SrCl2·H2O (Pnma): theory against experiment

### Formation energy
| source | value | notes |
|---|---|---|
| r2SCAN | -1.969 eV/atom | calculated |
| lab | -1136.8 kJ/mol for SrCl2(H2O)1, or -1.9637 eV/atom | formation enthalpy, 298 K |